Simulation summary

Q: What does ωB97M-V/SMD//B3LYP-D4 give for the second intermediate in the aqueous cleavage of the Ge-O bond of Ge(OH)F2-OSiH3 (a cluster model of SiGe's oxide) by F⁻ (3 further explicit waters, etchant at 1 mol/L, associative path; at this point: adduct)?
A: The Wiberg bond index (WBI) for the Ge-O bond to the departing group is 0.70, the IAO net charge q(Ge) of the central atom is 1.81 e and the charge of the departing O atom in the intrinsic atomic orbital basis is -0.99 e.

Q: What does ωB97M-V/SMD//B3LYP-D4 give for the first intermediate in the aqueous cleavage of the Ge-O bond of GeF3-OSiH3 (a cluster model of SiGe's oxide) by acid hydrolysis with H3O⁺ (3 further explicit waters, etchant at 1 mol/L, associative path; at this point: adduct)?
A: The Wiberg bond index (WBI) for the Ge-O bond to the departing group is 0.70, the IAO net charge q(Ge) of the central atom is 1.91 e and the charge of the departing O atom in the intrinsic atomic orbital basis is -0.94 e.

Task: estimate the ωB97M-V/SMD//B3LYP-D4 result for the fifth transition state in the aqueous cleavage of the Ge-O bond of Ge(OH)F2-OSiH3 (a cluster model of SiGe's oxide) by F⁻ (3 further explicit waters, etchant at 1 mol/L, associative path; at this point: Ge-O breaks).
Answer: Wiberg bond index (WBI) for the Ge-O bond to the departing group 0.08, IAO net charge q(Ge) of the central atom 1.83 e and charge of the departing O atom in the intrinsic atomic orbital basis -0.90 e

Q: What does ωB97M-V/SMD//B3LYP-D4 give for the first transition state in the aqueous cleavage of the Ge-O bond of Ge(OH)3-OSiH3 (a cluster model of SiGe's oxide) by HF2⁻ (2 further explicit waters, etchant at 1 mol/L, associative path; at this point: Ge-F forms)?
A: The Wiberg bond index (WBI) for the Ge-O bond to the departing group is 0.68, the IAO net charge q(Ge) of the central atom is 1.75 e, the charge of the departing O atom in the intrinsic atomic orbital basis is -1.00 e and the Wiberg bond order (WBO) of the forming germanium–fluorine bond is 0.16.

Task: estimate the ωB97M-V/SMD//B3LYP-D4 result for the intermediate in the aqueous cleavage of the Ge-O bond of Ge(GeH3)3-OGeH3 (a cluster model of germanium's native oxide) by HF2⁻ (3 further explicit waters, etchant at 1 mol/L, associative path; at this point: adduct).
Answer: Wiberg bond index (WBI) for the Ge-O bond to the departing group 0.53, IAO net charge q(Ge) of the central atom 0.43 e, charge of the departing O atom in the intrinsic atomic orbital basis -0.86 e and Ge-F Wiberg bond order (new bond) 0.16

Task: estimate the ωB97M-V/SMD//B3LYP-D4 result for the first transition state in the aqueous cleavage of the Ge-O bond of Ge(GeH3)3-OGeH3 (a cluster model of germanium's native oxide) by H3PO4 (3 further explicit waters, etchant at 1 mol/L, associative path; at this point: Ge-O forms).
Answer: Wiberg bond index (WBI) for the Ge-O bond to the departing group 0.54, IAO net charge q(Ge) of the central atom 0.39 e and charge of the departing O atom in the intrinsic atomic orbital basis -0.75 e

Q: What does ωB97M-V/SMD//B3LYP-D4 give for the first saddle point on the reaction path for Ge–O bond rupture by HCl in water-solvated GeH(SiH$_{3}$)$_{2}$-OH (cluster model for SiGe) (3 further explicit waters, etchant at 1 mol/L, its parts already together, associative path; at this point: Ge-Cl forms and 2 H transfers)?
A: The Wiberg bond index (WBI) for the Ge-O bond to the departing group is 0.60, the IAO net charge q(Ge) of the central atom is 0.43 e, the charge of the departing O atom in the intrinsic atomic orbital basis is -0.85 e and the Wiberg bond order (WBO) of the forming germanium–chlorine bond is 0.15.